Calculated properties

| formula | method | minimum adsorbate–surface Al–Cu distance [Å] | minimum adsorbate–surface Cl–Cu distance [Å] | aluminum–carbon bond length in the adsorbate [Å] | aluminum–chlorine bond length in the adsorbate [Å] |
|---|---|---|---|---|---|
| Al(CH3)2Cl on Cu(111) | rev-vdW-DF2 | 2.67 | 2.41 | 1.98 | 2.28 |